At the r²SCAN level, Ir2InB2 (Cmmm) shows a density of 14.03 g/cm³, an energy above competing phases of 363 meV/atom, a cohesive energy of 5.67 eV/atom and a states at Fermi level of 0.27 per eV per atom. According to HSE06, KLi3TiO4 (#2) has a calculated least direct gap of 6.52 eV. At the HSE06 level, KTb2CuTe4 (#63) (remark: 4f levels left out) shows a calculated band gap of 1.19 eV. At the r²SCAN level, the (0001) surface of Ti2GaC MAX phase (#194) shows a surface energy of 2.27 J/m². At the G0W0@r²SCAN level, AgZnInSe3 (#8) (start: r²SCAN, carriers: holes) shows a hole mass by G0W0, in the lightest direction of 0.26 mₑ, an assured density-of-states mass of the holes by G0W0 of 1.26 mₑ, a complexity factor of the holes by G0W0 of 4.4 and an assured complexity factor of the holes by G0W0 of 3.4. At the HSEsol level, CuCdAlTe3 (#8) (remark: without LO-TO splitting) shows a highest zone-center phonon of 336 cm⁻¹. According to G0W0@r²SCAN (with r²SCAN's spin-orbit coupling added), YTa3O9 (#11) has a calculated least direct gap by G0W0 with spin-orbit coupling of 4.52 eV and a calculated excess of the least direct gap over the band gap by G0W0 with spin-orbit coupling of 0.18 eV. At the r²SCAN+rVV10 level, In2SbAs (#122) (remark: without scattering by electrons) shows a lattice thermal conductivity along a at 300 K by the Boltzmann equation in r2SCAN of 12.75 W/(m K), a lattice thermal conductivity along b at 300 K by the Boltzmann equation in r2SCAN of 12.75 W/(m K), a lattice thermal conductivity along c at 300 K by the Boltzmann equation in r2SCAN of 12.14 W/(m K), a mean lattice thermal conductivity with one isotope of each element at 300 K by the Boltzmann equation in r2SCAN of 12.57 W/(m K) and a lattice thermal conductivity in its best direction at 300 K by the Boltzmann equation in r2SCAN of 12.75 W/(m K). According to PBEsol, the (210) surface of CaAuGa (#62) has a surface energy of 0.97 J/m². At the HSE06 level, Mg2SiSe4 (#62) shows a calculated band gap of 3.08 eV. At the Boltzmann transport at a constant relaxation time (r²SCAN's bands fitted to HSE06's, with spin-orbit coupling) level, InTe (#194) (temperature: 600, bands: hse06, doping: 19) shows a Seebeck coefficient with 10¹⁹ electrons per cm³ at 600 K from the bands alone of -323 μV/K, a conductivity mass with 10¹⁹ electrons per cm³ at 600 K of 0.29 mₑ, a complexity factor with 10¹⁹ electrons per cm³ at 600 K of 3.1, a peak power factor with electrons at 600 K for 10 fs of 20.2 μW/(cm K²), a peak power factor with electrons at 600 K for 10 fs along the best axis of 26.0 μW/(cm K²) and a ratio of the best axis's peak power factor with electrons at 600 K to the worst axis's at that doping of 1.5. At the r²SCAN+U, quasi-harmonic to first order level, Na4NiO4 (#2) shows a mean linear thermal expansion at 300 K by r2SCAN+U of 20.5 10⁻⁶/K, a mean Grüneisen parameter at 300 K by r2SCAN+U of 1.26 and a thermal pressure coefficient at 300 K by r2SCAN+U of 3.36 MPa/K. At the r²SCAN level, Mg3ZnO4 (Pm-3m) shows a density of 4.48 g/cm³, an energy above competing phases of 23 meV/atom and a cohesive energy of 4.86 eV/atom. At the r²SCAN+rVV10 level, CaFe4O6 (Cmcm) shows a magnetic moment of 0.00 μB per atom. According to G0W0 with the Wannier-Mott model (from r²SCAN), Sc2GeTe4 (#166) (remark: with the binding by the Wannier-Mott model) has an energy of the lowest direct exciton by G0W0 and the Bethe-Salpeter equation of 1.70 eV. According to r²SCAN, L12 Ni3Ge has a mean linear thermal expansion at 300 K in the full quasi-harmonic approximation by r2SCAN of 13.2 10⁻⁶/K and a share of the positive part of the expansion at 300 K that modes with a negative Grüneisen parameter cancel, by r2SCAN of 0.00 %.